* Fe2Co2PtNi (P4/mmm): DFT-PBE E_form -0.02 eV per atom
* CuScW2O8 (C2/c): DFT-r2SCAN (remark: doubtful: it includes the strain energy of another functional's geometry) E_form -2.44 eV per atom
* orthorhombic molybdenum digermanide: DFT-r2SCAN (remark: doubtful: it includes the strain energy of another functional's geometry) E_form -0.17 eV per atom
* TiPtSe2STe, free-standing 2D crystal: DFT-r2SCAN (remark: doubtful: it includes the strain energy of another functional's geometry) E_form -0.77 eV per atom
* In2GaPAs2 (Imm2): MACE-MPA-0 (machine-learned potential) E_form -0.27 eV per atom
* palladium(II) selenide (P6_3/mmc): DFT-PBEsol (remark: doubtful: it includes the strain energy of another functional's geometry) E_form -0.28 eV per atom
* In2GaS3, sheet: DFT-PBEsol (remark: doubtful: it includes the strain energy of another functional's geometry) E_form -0.54 eV per atom
* BiSbIBr5, free-standing 2D crystal: MACE-MPA-0 (machine-learned potential) E_form -0.84 eV per atom
* ScAlN2 (P4/mmm): DFT (LDA) E_form -1.79 eV per atom
* Sc3SbTe6, free-standing 2D crystal: DFT-PBE E_form -0.91 eV per atom
* Hf2SiGeO8 (Immm): SevenNet-l3i5 (machine-learned potential) E_form -2.72 eV per atom
* LaY3O4I4 (I4mm): PBE+D3(BJ) E_form -2.95 eV per atom
* B27 titanium monosilicide: AM05 (remark: doubtful: it includes the strain energy of another functional's geometry) E_form -0.88 eV per atom; vs experiment: formation enthalpy = -39.2 kcal/mol (orthorhombic)
* Co2TaNb5S12 (P321): DFT-PBE (remark: doubtful: it includes the strain energy of another functional's geometry) E_form -1.00 eV per atom
* FeCoP (P-62m): DFT-PBEsol E_form -0.64 eV per atom
* Pt6GeSi5 (Pm): DFT (LDA) (remark: doubtful: it includes the strain energy of another functional's geometry) E_form -0.61 eV per atom
* Cd6Zn4S6Te3Se (P1): DFT-PBE (remark: doubtful: it includes the strain energy of another functional's geometry) E_form -0.54 eV per atom
* Al5InSbAs4P (Cm): SevenNet-0 (machine-learned potential) E_form -0.41 eV per atom
* GaAlNAs (P3m1): DFT-PBE (remark: doubtful: it includes the strain energy of another functional's geometry) E_form -0.27 eV per atom
* Sb3As5O12 (P1): rSCAN (remark: doubtful: it includes the strain energy of another functional's geometry) E_form -1.35 eV per atom
* ZrNbN2 (P-6m2): DFT-PBE E_form -1.37 eV per atom
* Sn7ZnO8 (Cm): PBE+D3(BJ) E_form -1.32 eV per atom
* GaNbS2Se2 (Pm), free-standing 2D crystal, 1-layer: PET-OMAD-S+D3(BJ) (machine-learned potential) E_form -0.52 eV per atom
* Sn6Ge3Pb2Si (C2): DFT-PBE E_form 0.12 eV per atom